DFT results

cubic IrRhZnAl (F-43m) was studied in r2SCAN+SOC, where its computed band gap equals 0.00 eV.

Within DFT-HSE06, the orthorhombic Pd6Al5(001) surface (Immm) (thickness t = 19.3 Å) is found to have a computed band gap of 0.00 eV.

the tetragonal Sc4Ru3Fe(100) surface (I4/mmm) (thickness t = 8.9 Å) was studied in DFT-r2SCAN, where its computed band gap equals 0.00 eV.

Within HSE12, triclinic VWO5 (P1) is found to have a computed band gap of 2.16 eV.